First-principles data

crystal  symmetry  system  functional  remark  result
orthorhombic Ru3Zn  Pmmm  -  r²SCAN  -  density of states within about 0.2 eV of the Fermi level 0.909 states/eV per atom; mean Fermi velocity 4.186 10⁵ m/s; Drude plasma energy (mean over directions) 6.278 eV; resistivity times mean free path, ρλ (mean over directions) 6.502 10⁻¹⁶ Ω m²
TiRuCoP2  I-4m2  -  r²SCAN  -  formation energy -0.70 eV/atom
rhombohedral ordered GaSe0.5S0.5  R3m  uniaxial [1-100] strain of +1%  HSE06+D3(BJ)  -  volume 22.3 Å³/atom
HfSn2PtS8  C2/m  -3% biaxial strain in the (100) plane  HSE  -  theoretical smallest direct gap 1.549 eV; energy relative to the unstrained cell 10.31 meV/atom; mean in-plane stress, positive in tension -2.596 GPa
Rh3Zn  Pmmm  -  r2SCAN+SOC  -  theoretical band gap 0.00 eV
trigonal HgBe2SSe2  P3m1  -  GGA-PBEsol  without LO-TO splitting  highest zone-center phonon frequency 594 cm-1
monoclinic La6As2PSb3  C2/m  -  LDA  -  density of states within about 0.4 eV of the Fermi level 0.234 states/eV per atom
tetragonal Ti5VAu2  P-4m2  -  r²SCAN  -  phonon-limited resistivity at 300 K 38.1 μΩ cm